* gaseous Zr(SiH3)(NMe2)3, name: tris(dimethylamido)(silyl)zirconium: ωB97M-V//ωB97X-D3(BJ) Zr 4d share of the extra electron's orbital in the relaxed anion 84 %, H 1s share of the extra electron's orbital in the relaxed anion 6 %, share of the extra electron's orbital in the relaxed anion that lies outside the free atoms' occupied shells 5 %, root-mean-square radius of the extra electron's orbital in the relaxed anion 1.8 Å